First-principles data

Within r2SCAN+rVV10, the reaction N-H* + PO(OMe)3 → N-PO(OMe)2* + MeOH (first ligand exchange) on β-Si3N4(0001) terminated with 6.0 NH2 and 6.0 NH groups per nm² (cell area 1.50 nm²) is found to have a final length of the P-N bond formed in the reaction of 1.62 Å.